When BaCaZrTiO6 (F-43m) is calculated with DFT-r2SCAN, the ω$_{max}$(Γ) of the simulation cell is 834.7 cm^-1.
We ran RPBE+D3 on a sheet of Bi2Sb2S3Te3 and found that its electron affinity (EA) is 4.58 eV.
We ran DFT (LDA) on D023 ZrAl3 (I4/mmm) and found that its DOS near E$_{F}$ (about ±0.4 eV) is 0.273 states/eV per atom.
When a two-dimensional (2D) nanosheet of rhombohedral MgSiTe3 (R3m) (3-layer-thick film) is calculated with rVV10 (remark: doubtful), the electron work function is 4.97 eV.
When the (110) face of tetragonal NaBi (P4/mmm, #123) (4.8 Å thin film) is calculated with DFT-PBEsol, the DOS near E$_{F}$ (about ±0.2 eV) is 0.317 states/eV per atom.
When a two-dimensional crystal of monoclinic YCI (C2/m, #12) (2-layer) is calculated with DFT (LDA), the DOS near E$_{F}$ (about ±0.2 eV) is 0.257 states/eV per atom.
When the (001) surface of Ni3Sn2 (Pnma) (12.3 Å film) is calculated with DFT-PBE, the electron work function is 4.57 eV.
We ran DFT-PBEsol on the (010) face of monoclinic MgZnO$_{2}$ (Cm, #8) (4.9 Å thin film) and found that its electron affinity (EA) is 3.48 eV.
When the (11$\bar{2}$0) face of rhombohedral CoNi (R$\bar{3}$m, #166) (7.3 Å thin film) is calculated with r²SCAN+rVV10, the DOS near E$_{F}$ (about ±0.2 eV) is 1.006 states/eV per atom and the largest on-site spin moment is 2.050 μ_B.
We ran DFT-PBE on the neutral molybdenum vacancy in trigonal HfMoCN (P3m1, #156) (calculated in a cell of 36 atoms) and found that its DOS near E$_{F}$ (about ±0.4 eV) is 0.330 states/eV per atom.
When wurtzite CdTe (P6$_{3}$mc, #186) is calculated with SCAN (remark: doubtful: it includes the strain energy of another functional's geometry), the ΔH$_{f}$ is -0.48 eV per atom. Experiment gives CdTe (zincblende, F-43m) a formation enthalpy of -22.1 kcal/mol.
We ran PW91 on nickel incorporated on the copper sublattice (next to 8 Al and 6 Cu) in orthorhombic RuIrCu$_{6}$Al$_{8}$ (Cmmm, #65) (doped with 16.7% nickel) and found that its DOS near E$_{F}$ (about ±0.4 eV) is 0.225 states/eV per atom.
We ran DFT-PBEsol on Al substituting for Si (site 2 of 2) in GeSi3O8 (C2/m) (11.1% Al) and found that its cell parameter a is 8.533 Å, its length of lattice vector b is 5.491 Å, its lattice parameter c is 4.273 Å, its mean distance between the dopant and its 6 nearest neighbours is 1.870 Å and its atomic volume change ΔΩ/Ω$_{0}$ is 1.262 %.
When TaNb3N4 (P-6m2) is calculated with DFT-PBE, the ΔH$_{f}$ is -1.13 eV per atom.
We ran DFT-PBE on Sr substituting for La in LaLuO2S (P3m1) (under +1.5% of biaxial strain in the (0001) plane (on the ordered crystal's own axes), 1 in 7) and found that its cell parameter a is 4.024 Å, its lattice parameter c is 7.911 Å, its mean distance between the dopant and its 3 nearest neighbours is 2.572 Å and its atomic volume change ΔΩ/Ω$_{0}$ is 0.118 %.
We ran DFT-r2SCAN on silver incorporated on the gold sublattice in cubic Li$_{2}$AuGe (F$\bar{4}$3m, #216) (1 out of 8) and found that its cell parameter a is 6.178 Å, its mean distance between the dopant and its 8 nearest neighbours is 2.683 Å and its atomic volume change ΔΩ/Ω$_{0}$ is 0.345 %.
When the (11$\bar{2}$0) face of hexagonal LaTiAl$_{4}$ (P6/mmm, #191) (8.9 Å thin film) is calculated with DFT-PBEsol, the nearest-neighbor distance averaged over all atoms is 2.731 Å, the vertical distance between the film's topmost and bottommost nuclei is 6.806 Å and the separation of the closest pair of atoms is 2.550 Å.
When a two-dimensional crystal of romarchite (SnO) (2-layer) is calculated with DFT (LDA), the ionization potential (IP) is 4.65 eV. As measured, SnO (P4/nmm) has an ionisation energy of 4.65 eV (film, p-type, measured in air, photoelectron spectroscopy in air).
We ran DFT (LDA) on the (100) face of tetragonal GeTiO$_{4}$ (P$\bar{4}$2$_{1}$m, #113) (4.6 Å thin film) (remark: doubtful: it includes the strain energy of another functional's geometry) and found that its specific surface energy is 1.13 J m⁻².
We ran rev-vdW-DF2 on the neutral nitrogen vacancy (next to 6 Mo) in hexagonal WMo$_{3}$N$_{4}$ (P$\bar{6}$m2, #187) (calculated in a cell of 32 atoms) and found that its DOS near E$_{F}$ (about ±0.4 eV) is 0.427 states/eV per atom.
When a neutral Li vacancy (V(Li)) (4-fold site) in rhombohedral AlAuLi2As2 (R3m) (periodic cell with 24 atoms) is calculated with DFT-PBEsol, the maximum change in position of a host atom is 0.317 Å.
We ran DFT-PBEsol on YCo2B2 (Fmmm) and found that its DOS near E$_{F}$ (about ±0.4 eV) is 0.382 states/eV per atom.
We ran PBEsol+U on the (11$\bar{2}$0) face of hexagonal TiO (P$\bar{6}$m2, #187) (5.6 Å thin film) (remark: doubtful: it includes the strain energy of another functional's geometry) and found that its specific surface energy is 2.33 J m⁻².
We ran rev-vdW-DF2 on a two-dimensional crystal of rhombohedral GeSb$_{2}$Se$_{4}$ (R3m, #160) (1L) and found that its nearest-neighbor distance averaged over all atoms is 2.777 Å, its thickness between the outermost atoms is 10.53 Å and its cell parameter a is 3.981 Å.
We ran DFT-PBEsol on Si3GeSn2 (Imm2) and found that its bulk modulus K is 67 GPa.
When aluminum incorporated on the zinc sublattice (site 1 of 2) in hexagonal CdZn$_{2}$Te$_{3}$ (P6$_{3}$mc, #186) (1 out of 12) is calculated with DFT-r2SCAN (remark: doubtful), the substitution energy E$_{sub}$ is 1.20 eV.
When the (11$\bar{2}$0) face of trigonal In$_{3}$NAsSb (P3m1, #156) (4.2 Å thin film) is calculated with DFT-PBEsol, the electron affinity (EA) is 3.93 eV.
We ran DFT-PBEsol on monoclinic Ti$_{6}$Si$_{6}$C$_{11}$As (Cm, #8) (large pair separation) and found that its pair association energy (negative favors association) is -1.091 eV.
We ran DFT-r2SCAN on the (010) face of orthorhombic In$_{2}$GaP$_{3}$ (Imm2, #44) (18.2 Å thin film) and found that its specific surface energy is 0.76 J m⁻².
We ran DFT-r2SCAN on tin incorporated on the arsenic sublattice in rhombohedral LiAsF$_{6}$ (R$\bar{3}$, #148) (1 out of 4) and found that its computed max. energy gap near E$_{F}$ is 6.365 eV and its computed E$_{LUMO}$ − E$_{HOMO}$ is 0.000 eV.
We ran PW91 on a two-dimensional crystal of monoclinic Hf$_{3}$ZrSSe$_{7}$ (Cm, #8) (2-layer) and found that its electron affinity (EA) is 5.23 eV.
We ran HSE06+D3(BJ) on the (10$\bar{1}$0) face of wurtzite ZnSe (14.0 Å thin film) and found that its electron affinity (EA) is 3.70 eV. Experimentally, ZnSe (cubic, F-43m) has an electron affinity of 4.09 eV.